DFT results

Calculations on Fe2 Ho1 Si2 (I4/mmm, No. 139) with r2SCAN meta-GGA yield a width of the spectral range with hyperbolic behavior of 0.00 eV, a C* value in CIELAB colour space of 7, a lightness L* of 73, a CIELAB red–green component of -1, a b* component in CIE L*a*b* color space of 7 and a lowest principal plasma energy of 3.52 eV.
Calculations on Co2 Mn1 Na2 (Immm, No. 71) with r2SCAN meta-GGA yield a maximum local magnetic moment of 3.88 μB, a μ_0M_s of 0.00 T, a magnitude of the spin polarization at the Fermi level of 0.00 % and an energy by which FM order is favored over the best competing order of -25 meV per magnetic atom.
Calculations on SnAsTe3 (R3m) with r2SCAN meta-GGA yield an intermediate principal plasma energy normalized to the largest of 0.97, a flat-surface solar absorptance of 33 %, a T_vis (daylight, 10 nm thick film) of 9 %, a LSPR quality factor −ε′/ε″ (λ = 633 nm) of 0.06, a spectral reflectance at 633 nm of 64 % and a reflectance difference between polarizations at 633 nm of 1 points.
With HSE06 hybrid DFT, we obtain for CrSbO4 (Cmmm) (temperature: 300) a proportion of heat-carrying phonon scattering due to 4-phonon interactions at 300 K (Peierls-Boltzmann equation, HSE06 hybrid functional) of 3.0 % and a thermal-conductivity-weighted median phonon mean free path at 300 K from HSE06 BTE calculations of 96.6 nm.
With DFT (PBEsol), we obtain for a (112)-oriented Ni2 Sn1 Y2 surface (Immm, No. 71) (non-spin-polarized) a WF of 3.69 eV.
With HSE06 hybrid DFT, we obtain for monoclinic BiCrO3 a calculated electronic band gap of 2.88 eV. When it is measured, the band gap is 2.7 eV (approximate value).
Calculations on Ag3 Te4 Zr1 (P-43m, No. 215) with Boltzmann equation in r2SCAN yield an off-diagonal fraction κOD/κL at 300 K (BTE, r2SCAN) of 5.59 % and an average frequency-normalised phonon broadening at 300 K at the r2SCAN level of 4.0 %.
Calculations on the (021) surface of Ca5Al6O14 (Cmc21) with r2SCAN meta-GGA (remark: perhaps lowered by a distortion) yield a surface energy per unit area of 1.36 J/m2.
Calculations on B3 La1 Ni1 O7 (Cmme, No. 67) with r2SCAN+U yield a rigidity modulus of 123 GPa and a Young's modulus of 308 GPa.
With phonons at Γ and the response to a field (r2SCAN+rVV10), we obtain for SrLa2Se4 (I-42d) (temperature: 600, carriers: electrons, doping: 19) an AMSET input static dielectric constant ε0 of 18.7 and an effective polar optical phonon energy ħω_po of 24 meV.
Calculations on H2 In1 Zr3 (Ama2, No. 40) with G0W0@r2SCAN yield a hot-electron lifetime at 2 eV (G0W0) of 5.2 fs, a G0W0 electron inelastic mean free path at 2 eV of 2.6 nm, a G0W0 electron inelastic mean free path at 5 eV of 0.3 nm, a τh at 2 eV (G₀W₀) of 3.3 fs and a G0W0 hole inelastic mean free path at 2 eV of 0.7 nm.
With r2SCAN meta-GGA, we obtain for a (010)-oriented Ti3 W13 surface (Amm2, No. 38) a surface energy per unit area of 3.22 J/m2.
With r2SCAN meta-GGA, we obtain for H1 N2 Ti8 (C2/m, No. 12) a net spin moment of 0.00 μB/atom.
With HSE06 hybrid DFT, we obtain for Hg1 O5 Ti2 (Cmcm, No. 63) (remark: without LO-TO splitting) a highest phonon wavenumber at q = 0 (without LO–TO splitting) of 982 cm-1.
With r2SCAN meta-GGA, we obtain for C2 Ta1 Th1 (Pnma, No. 62) a mass per unit volume of 12.12 g/cm3, an energy above the convex hull of competing phases of -46 meV atom⁻¹, an atomisation energy per atom of 7.88 eV per atom and a density of states at the Fermi level of 0.31 per eV per atom.
Calculations on Cu1 Mg1 O7 P2 (P-1, No. 2) with r2SCAN+U yield a bulk elastic modulus of 124 GPa.